DFT results

Within TM, orthorhombic RuCo6Rh2 in No. 71 is found to have an electronic density of states near the Fermi level (within about 0.4 eV) of 1.613 states/eV per atom.
Within optB88-vdW, Si-site Sn (Sn_Si) (9-fold site) in rhombohedral ScRh3Si7 in No. 167 (on 1 of 28 sublattice sites) is found to have an electronic density of states near the Fermi level (within about 0.4 eV) of 0.233 states/eV per atom.
Within r2SCAN, Co-site Al (Al_Co) (10-fold site) in tetragonal ThCo9Si2 in No. 141 (on 1 of 18 sublattice sites) is found to have an electronic density of states near the Fermi level (within about 0.4 eV) of 0.915 states/eV per atom, an electron spin polarization in an energy window around EF of -44.75 %, a net μ_spin per cell of 21.95 Bohr magnetons and a maximum local spin moment of 1.603 Bohr magnetons.
Within r2SCAN+SOC, WAs2 in C2/m is found to have an electronic density of states near the Fermi level (within about 0.4 eV) of 0.372 states/eV per atom.
Cu-site Ni (Ni_Cu) in hexagonal Cu3Ge in No. 194 (on 1 of 18 sublattice sites) was studied in PBEsol, where its electronic density of states near the Fermi level (within about 0.4 eV) equals 0.316 states/eV per atom.
Within r2SCAN, Au2In in I4/mmm is found to have an electronic density of states near the Fermi level (within about 0.4 eV) of 0.307 states/eV per atom.
A neutral Ti-on-Nb antisite (Ti_Nb) in cubic TiNbZn4 in No. 216 (24-site supercell) was studied in MS2, where its electronic density of states near the Fermi level (within about 0.4 eV) equals 0.983 states/eV per atom.
Within optB88-vdW, Ta-site Pt (Pt_Ta) (site 3 of 3) in hexagonal TaSe2 in No. 187 (6.25% Pt doping) (remark: doubtful: the cells may differ in a second way, such as a distortion that only some of them made, so their differences needn't come from the stated change) is found to have an electronic density of states near the Fermi level (within about 0.4 eV) of 0.568 states/eV per atom.
A neutral Si vacancy (site 9 of 12) in GeSi12C3 in P1 (32-atom cell) was studied in r2SCAN, where its electronic density of states near the Fermi level (within about 0.4 eV) equals 0.161 states/eV per atom.
V2Pd3 in P21/m was studied in r2SCAN, where its electronic density of states near the Fermi level (within about 0.4 eV) equals 1.203 states/eV per atom.
orthorhombic Ti4MoRh11 in No. 40 (long dopant–dopant distance) was studied in LAK, where its electronic density of states near the Fermi level (within about 0.4 eV) equals 0.778 states/eV per atom.
Within PBEsol, a neutral Ir self-interstitial (Ir_i) in tetragonal BaIrPdIn2 in No. 129 (30-site supercell) is found to have an electronic density of states near the Fermi level (within about 0.4 eV) of 0.529 states/eV per atom.
Within r2SCAN+rVV10, tetragonal RhPdNi2Ge2 in No. 99 is found to have an electronic density of states near the Fermi level (within about 0.4 eV) of 0.417 states/eV per atom.
Within rev-vdW-DF2, a neutral H interstitial (H_i) in orthorhombic Hf2V2C3N in No. 47 (32-site supercell) is found to have an electronic density of states near the Fermi level (within about 0.4 eV) of 0.483 states/eV per atom.
Within HSE12s, Ta substituting for Sc in Sc2IrAl in Fm-3m (1 in 16) is found to have an electronic density of states near the Fermi level (within about 0.4 eV) of 0.282 states/eV per atom.
Within PBEsol, Ag5Cu4 in P31m is found to have an electronic density of states near the Fermi level (within about 0.4 eV) of 0.258 states/eV per atom.